Simulation summary

CdTe, H_i center by r2SCAN+rVV10 -> distance from the H atom to its nearest neighbour, Te (charge +1) 1.68 Å, distance from the H atom to its nearest neighbour, Cd (charge -1) 1.94 Å
cubic RhAl (Pm-3m), silver diffusion by exchange with a vacancy, Rh-site substitutional–vacancy pair, vacancy also on the Rh site by optB86b-vdW on r2SCAN geometries (remark: the same calculation in r2SCAN missed its lab check; an upper bound) -> activation energy of diffusion at a fixed vacancy concentration 3.11 eV